Simulation summary

HSEsol gives a sheet of TiSTe (remark: doubtful: this k-mesh is coarse for a metal) a work function φ of 4.9 eV.

revTPSS predicts that a 2D slab of HfMoS4 (+1.5% equibiaxial in-plane strain) has a work function φ of 6.3 eV.

GGA-PBEsol gives a 2D slab of TiZrBi2Br2 a work function φ of 4.3 eV.

GGA-PBE predicts that a 2D slab of TiSe2 (titanium diselenide) (cell parameters taken from TiS2) has a work function φ of 5.1 eV.